DFT results

Crystal & Symmetry & Theory & Result \\
\hline
LaAu₂In₂ & #129 & r2SCAN & states at the Fermi level per eV per atom of its element (La 5d) 1.08; states at the Fermi level per eV per atom of its element (La 4f) 0.12; states at the Fermi level per eV per atom of its element (Au 5d) 0.11; states at the Fermi level per eV per atom of its element (In 5s) 0.043; states at the Fermi level per eV per atom of its element (In 5p) 0.52 \\
SrCaSi2 & Pmc21 & r2SCAN & states at the Fermi level per eV per atom of its element (Sr 4d) 0.43; states at the Fermi level per eV per atom of its element (Ca 3d) 0.28; states at the Fermi level per eV per atom of its element (Si 3p) 0.14 \\